Q: What does r2SCAN with a full core hole give for an O atom (neighbours Ga at 1.88 Å (which has 4 O), In at 2.10 Å (6 O), Zn at 2.22 Å (5 O), In at 2.36 Å (5 O); 2.82 Å from the defect) at an O vacancy (charge +2; the missing O was bonded to 1 In, 1 Ga and 2 Zn; nearest metals In at 2.3 Å, Zn at 2.4 Å, Zn at 2.5 Å, Ga at 2.8 Å and Zn at 3.4 Å) in low-density amorphous InGaZnO₄ (5.24 g/cm³) (smeared by 1 eV, energy axis anchored to the peak position measured for ZnO) (remark: such values missed their lab check; a learned potential made the glass)?
A: The rising-edge energy at 0.25 Mb in the O K-edge absorption spectrum is 531.36 eV, the centroid energy of the O K-edge absorption spectrum between 528 and 548 eV is 538.63 eV, the E_peak (O K-edge XAS, peak 1 of 3) is 533.4 eV, the photon energy of O K-edge absorption peak 2 of 3 is 540.2 eV and the E_peak (O K-edge absorption, peak 3 of 3) is 545.6 eV.